{"compound": "C₂₃H₂₈NO₃P", "space_group": "P1", "method": "r2SCAN+rVV10", "elastic constant (C45) [GPa]": 0.9, "elastic constant (C46) [GPa]": -0.1, "elastic constant (C56) [GPa]": -0.5}
{"compound": "Sr5Bi2OS", "space_group": "P4/mmm", "method": "r2SCAN+rVV10", "formation energy [eV per atom]": -1.83}
{"compound": "CaUBr₆", "space_group": "C2/c", "method": "r2SCAN+rVV10", "sizes of spin moments (with spin-orbit coupling, U) [μB]": 1.82, "net spin moment (with spin-orbit coupling) [μB per formula unit]": 1.90}
{"compound": "Ni₃Zn₂As", "space_group": "R-3m", "method": "DFT-r2SCAN", "width of hyperbolic range [eV]": 0.00, "mean interband ε2 from 800 to 2500 nm": 35}
{"compound": "YCd2SbO6", "space_group": "R3", "method": "DFT-r2SCAN", "formation energy [eV per atom]": -2.09}
{"compound": "NiAuZn", "space_group": "P2₁/m", "method": "DFT-r2SCAN", "elastic constant (C46) [GPa]": 0.2}
{"compound": "CeUVO₆", "space_group": "P-31c", "method": "r2SCAN+U", "net magnetic moment [μB per atom]": 0.33}
{"compound": "Y3Mg3Pt2Ga", "space_group": "P-62m", "method": "DFT-r2SCAN", "interband ε2 (0.5 eV)": 83, "interband ε2 (0.75 eV)": 45, "interband ε2 (1 eV)": 26, "interband ε2 (1.25 eV)": 26, "interband ε2 (1.5 eV)": 26, "interband ε2 (2 eV)": 18}